HSE06 hybrid DFT predicts that a defect pair of a Hf vacancy and an O vacancy (V<sub>Hf</sub>–V<sub>O</sub>) in ordered Hf<sub>0.5</sub>Zr<sub>0.5</sub>O<sub>2</sub> [Pc, #7] (modeled as an ordered alloy) (remark: v_Hf–v_O(-4) may not be converged) has a transition level (4-/3-) above E<sub>v</sub> of 5.31 eV and a transition level (4-/3-) below E<sub>c</sub> of 0.27 eV.